Computed values

Within DFT-r2SCAN, gallium mononitride (GaN) [P6<sub>3</sub>mc, no. 186] (B4 structure, stretched in the [2-1-10] direction, other stresses relaxed to a constant 2 GPa hydrostatic tension, stress and strain as increments from the hydrostatic state) is found to have a length of the most stretched Ga–N bond at 27.5% tensile strain of 2.201 Å and a length of the most stretched Ga–N bond at 30% tensile strain of 2.218 Å.